Calculated properties

## AuAlS2 (R-3m, rhombohedral)
WC results
calculated band gap: 1.51 eV

## CaScNi2Al4 (Amm2, orthorhombic)
r2SCAN results
resistivity at 300 K: 22.5 μΩ cm